When CuSiTe2 (C2/m, no. 12) is calculated with r²SCAN+rVV10, the heat of formation is -0.01 eV per atom.
We ran HSE06 on Ba4Si4C3 (P21) and found that its calculated Eg is 1.09 eV.